DFT results

Compound  Symmetry  Case  Method  Remark  Result
monoclinic P21/c ZrO2 with 6.25% cation-site Lu doping and 1.56% of O sites vacant for charge compensation  -  on a (001) polar-phase template at -2% epitaxial strain, in its own energetically favored orientation, one Zr30Lu2O63 quasirandom configuration  r2SCAN  not checked against measurements  ΔE relative to the polar Pca2_1 film -33.5 meV per formula unit
pre-reactive complex for the protonolysis reaction HfF4 + CH3CH2OH → Hf(CH3CH2O)F3 + HF in the gas phase  -  spin singlet  r2SCAN-D4//ωB97X-D3(BJ)  not checked against measurements  H − H(separated reactants) at 298 K -90.4 kJ/mol
α-alumina  R-3c  Al-site Ca complexed with Al-site Hf, global-minimum configuration found for each charge state  r2SCAN  not checked against measurements  relaxation volume at charge +1, Fermi level at the top of the valence band 22.7 Å^3; relaxation volume of the defect with charge +1, electron chemical potential at the CBM 30.7 Å^3
clean Mo(110)  -  band of the bend of CH bonded to two C and O (the higher in wavenumber of 2 such; one mode per cell) at the reacting site after the step AlMe2(OiPr) → AlMe(OiPr)* + Me*, supercell cross-section 1.1 nm²  r2SCAN+rVV10  not checked against measurements; the product may have lower forms  out-of-plane IR intensity per cell 5.0 km/mol